Computed values

PBE gives Nb substituting for Ti (6-fold site) in HfTiO4 (space group Cm) (1 in 8) a substitution energy E_sub of 1.4 eV.
PBEsol predicts that W substituting for Mo (site 1 of 2) in delta-MoN (space group P63mc) (1 in 16) has a substitution energy E_sub of 0.4 eV.
SCAN predicts that C at the As position (C_As) (next to 1 B) in AlBAs2 (space group R3m) (1 in 14) (remark: doubtful: it includes the strain energy of another functional's geometry) has a substitution energy E_sub of 0.1 eV.
optB88-vdW gives Te at the P position (Te_P) in Al2B2N2AsP (space group P-6m2) (1 in 4) (remark: doubtful: it includes the strain energy of another functional's geometry) a substitution energy E_sub of 3.2 eV.
PBEsol predicts that Ge at the B position (Ge_B) in calcite-type scandium borate (space group R-3c) (1 in 8) (remark: doubtful: it includes the strain energy of another functional's geometry) has a substitution energy E_sub of 4.6 eV.
PBE gives Fe substituting for Co in CoNi2S4 (space group I41/amd) (1 in 4) (remark: doubtful) a substitution energy E_sub of 0.0 eV.
PBE+D3 predicts that As substituting for S in orthorhombic SiS2 (space group Ibam) (1 in 24) (remark: doubtful: it includes the strain energy of another functional's geometry) has a substitution energy E_sub of 2.1 eV.
PET-OMat-S (machine-learned potential) predicts that As at the P position (As_P) (site 1 of 4) in InGa3P4 (space group R3m) (1 in 16) has a substitution energy E_sub of 0.3 eV.
PBE predicts that Mn substituting for Cr in CrTe (space group Fm-3m) (1 in 16) has a substitution energy E_sub of -0.2 eV.
PBEsol predicts that As at the S position (As_S) (next to 3 Ta) in TaWS4 (space group P-6m2) (1 in 16) (remark: doubtful: it includes the strain energy of another functional's geometry) has a substitution energy E_sub of 2.4 eV.
PBE gives Sn at the In position (Sn_In) in InGa2BP4 (space group P3m1) (1 in 4) a substitution energy E_sub of 0.5 eV.
vdW-DF-C09 gives Sb at the Sn position (Sb_Sn) in 2H-tin disulfide (under -2.4% of biaxial strain in the (0001) plane, 1 in 9) (remark: doubtful: it includes the strain energy of another functional's geometry) a substitution energy E_sub of 1.1 eV.